* Mo substituting for Ni at the Σ5 (310)[001] symmetric tilt grain boundary in fluorite NiSi2, one solute atom per 0.92 nm²: GGA-PBEsol (remark: not checked against measurements; the solute relaxes over 1 Å off that site) segregation energy from a substitutional site in bulk NiSi2 (negative if bound) (most stable site) -0.98 eV
* As substituting for Si at the coincidence interface of Si-terminated NiSi2(111) with Si-terminated 3C-SiC(111), one solute atom per 1.13 nm², matched at 9:13 surface cells, rotated by 13.9°, SiC strained by 2.9% and 2.9%: r²SCAN (remark: not checked against measurements; an idealized interface, with no sites tried inside the SiC) segregation energy from a substitutional site in bulk NiSi2 (negative if bound) (most stable site) -0.67 eV
* S substitution for Si at the Si-terminated NiSi2(111) ∥ N-terminated TiN(111) CSL interface, solute at an Si site, 2.0 Å from the interface plane, 0.88 nm² of interface per solute atom, matching 7:12 surface unit cells, rotated 10.9°, TiN at -2.8% and -2.8% strain: r²SCAN (remark: not checked against measurements; an idealized interface, with no sites tried inside the TiN) segregation energy from a substitutional site in bulk NiSi2 (negative if bound) -1.29 eV